Simulation summary

r2SCAN meta-GGA run on PdCu3 (P63/mmc, No. 194), (0001)-oriented surface, 8.4 Å slab finished: work function = 4.83 eV
r2SCAN meta-GGA run on TaRuO4 (I41md, No. 109), (100)-oriented surface, 10.2 Å slab finished: work function = 5.31 eV
HSE06 hybrid DFT run on V5Mo4Rh (P4/mmm, No. 123), (101)-oriented surface, 11.9 Å slab finished: work function = 3.56 eV
r2SCAN meta-GGA run on LaIr2B2C (I4/mmm, No. 139), (100)-oriented surface, 3.8 Å slab finished: work function = 4.12 eV
DFT-LDA run on IrIn (C2/m, No. 12), (010)-oriented surface, 4.4 Å slab finished: work function = 4.79 eV
GGA-PBEsol run on Ti2Co2In (P4/mbm, No. 127), (100)-oriented surface, 10.5 Å slab finished: work function = 3.78 eV
HSE06 hybrid DFT run on Pt5NiGe3 (Amm2), (010) surface, 5.8 Å film finished: work function = 5.04 eV
r2SCAN meta-GGA run on BaPt2GeBi (P21/m), (100) surface, 14.3 Å film finished: work function = 3.57 eV